Computed values

| compound | theory | average on-site force constant of Cu [N/m] | average on-site force constant of Rh [N/m] | average on-site force constant of O [N/m] |
|---|---|---|---|---|
| tetragonal CuRh₂O₄ | r²SCAN | 86 | 473 | 221 |